Calculations on the vapor-phase ligand metathesis of TiF₄ with Si₂H₆ giving TiHF₃ and SiH₃SiH₂F with ωB97X-D3(BJ) yield a length of the first reactant's titanium–fluorine bond undergoing reaction of 1.74 angstrom, a MBO(Ti–F) for the reacting bond in the first reactant of 0.98, a Hirshfeld stockholder charge of the first reactant's titanium atom of 0.84 e, a second reactant's reacting Si–H bond length of 1.49 angstrom, a Si–H Mayer bond order in the second reactant (reacting bond) of 0.95 and a Hirshfeld partial charge on Si at the reaction site of the second reactant of 0.2 e.
With LAK ΔSCF on r2SCAN geometries, we obtain for a Zn atom (neighbours O at 1.95, 1.96, 2.02 and 2.05 Å; nearest metal In at 3.05 Å) in amorphous phase of In-Ga-Zn-O with 2:2:1 cation stoichiometry (undefected host, quenched structure no. 8) (remark: not checked against measurements; a learned potential made the glass) a Zn 2p core-level shift (CLS) from the mean Zn binding energy in the pristine film of 0.43 eV.
Calculations on manganese on the silicon site (Mn_Si) in 4H-SiC (4H polytype, charge -1, spin 2, on the quasi-cubic site of Si, about Cs symmetry, nucleus: Mn with 4 C at 2.01 to 2.04 Å, part of the defect and with the most spin) with r2SCAN on HSE06 geometries (remark: not checked against measurements) yield a manganese-55 quadrupolar coupling constant of 85.5 MHz.
With HSE06 on r2SCAN+rVV10 geometries, we obtain for a free-standing (101) slab of nonpolar orthorhombic (Pbcn) Hf₀.₅Zr₀.₅O₂ with 3 cation layers (bare slab with cations ordered in alternating Hf and Zr planes, Miller indices for a 4.9 × 5.7 × 5.2 Å cell) (remark: not checked against measurements; the film left that phase as it relaxed, and what it became depends on the search) a surface excess energy per unit area relative to the parent crystal, averaged over both sides of 1.194 J/m², an energy above the bulk monoclinic (P21/c) polymorph of 1100.8 meV per cation and an absolute difference in E_vac between the top and bottom surfaces of 0.00 eV.